Compound	Symmetry	Method	Result	experiment
zinc-blende GaP	F-43m	PBE+D3	isotropic shear modulus 52.9 GPa; isotropic Young's modulus 131 GPa; isotropic Poisson's ratio 0.239; elastic constant C11 132 GPa; elastic constant C12 59.3 GPa; elastic constant C13 59.3 GPa	shear modulus = 56 GPa (polycrystal, 298 K), Young's modulus = 140 GPa, Poisson's ratio = 0.31 (single crystal), C11 = 140.5 GPa (cubic), C12 = 62.5 GPa (cubic, single crystal)
beta-ferrous selenide	P4/nmm, No. 129	B3LYP	theoretical least direct gap 2.04 eV	-